First-principles data

DFT (r2SCAN) run on LaCu₃Al₂(130) surface in Cmmm finished: surface energy = 1.45 J/m²